Simulation summary

At the binary-encounter-Bethe (BEB) theory on Hartree-Fock orbitals with an ωB97M-V threshold level, gaseous Al(iBu) (name: isobutylaluminium) (remark: not checked against measurements) shows a total electron-impact ionization cross section Q$_{ion}$(8 eV) of 0.297 Å², a total electron-impact ionization cross section Q$_{ion}$(10 eV) of 1.17 Å², a total electron-impact ionization cross section Q$_{ion}$(12 eV) of 1.89 Å², a total electron-impact ionization cross section Q$_{ion}$(15 eV) of 3.54 Å², a total electron-impact ionization cross section Q$_{ion}$(20 eV) of 6.81 Å² and a total electron-impact ionization cross section Q$_{ion}$(30 eV) of 11.2 Å².
According to r2SCAN+rVV10, P42/nmc tetragonal Hf$_{0.5}$Zr$_{0.5}$O$_{2}$, Ga on 6.25% of cation sites, compensating O vacancies on 1.56% of O sites (lattice-matched to the polar phase's (001) plane under -3% biaxial strain, own minimum-energy orientation, cation disorder from a single Hf$_{15}$Zr$_{15}$Ga$_{2}$O$_{63}$ SQS) (remark: this method missed its lab check) has an energy relative to the polar orthorhombic Pca2_1 film of -20.8 meV per formula unit.